## RuCp2 adsorbed on Si0.5Ge0.5(100)-(2×1), with one Cl on each dimer atom, coverage 0.82 per nm², intact
r²SCAN+rVV10 results
remark: the gap nearly closes, so it's sensitive to the cell and method; one random arrangement of the alloy
d_min(Ru_ads···Cl_surf), nonbonded: 3.83 Å
largest change in Ru–C bond distance upon adsorption: 0.011 Å